Computed values

When La3In4Cl in I4/mcm, #140 is calculated with r2SCAN+rVV10, the electronic DOS in a window of about ±0.4 eV centered on the Fermi energy is 0.366 states/eV per atom.